Simulation summary

formula & space group & system & method & result \\
\hline
LaMgCu$_{2}$ & P6$_{3}$/mmc & (10-10) slab, a half-occupied layer of Mg termination above LaCu$_{2}$ & r²SCAN & outer atoms move out from slab middle (Mg) -0.07 Å \\
Hf$_{5}$Te$_{4}$ & I4/m & (100) slab, Te termination above Hf & r²SCAN & outer atoms move out from slab middle (Te) 0.02 Å \\
Li$_{3}$NdBi$_{2}$ & P-3m1 & (0001) slab, a half-occupied layer of Li termination above Li and Bi & r²SCAN & outer atoms move out from slab middle (Li) -0.52 Å \\
URhGa5 & P4/mmm & (001) surface, ending in half a plane of Rh over 2 Ga & r²SCAN & outer atoms move out from slab middle (Rh) -0.74 Å \\
BaAu$_{2}$SnS$_{4}$ & C222$_{1}$ & (011) slab, AuS$_{2}$ termination above 2 S & r2SCAN+rVV10 & outer atoms move out from slab middle (S) 0.00 Å; outer atoms move out from slab middle (Au) -0.03 Å \\
Cr3B4 & Immm & (001) surface, ending in Cr over B & r²SCAN & outer atoms move out from slab middle (Cr) 0.03 Å \\
Sr3CrN3 & P63/m & (10-11) surface, ending in Sr over Sr and N & r²SCAN & outer atoms move out from slab middle (Sr) -0.14 Å \\
(110)-oriented Nd₂US₅ surface & #62 & top layer S, then 2 S & r²SCAN & outer atoms move out from slab middle (S) -0.15 Å \\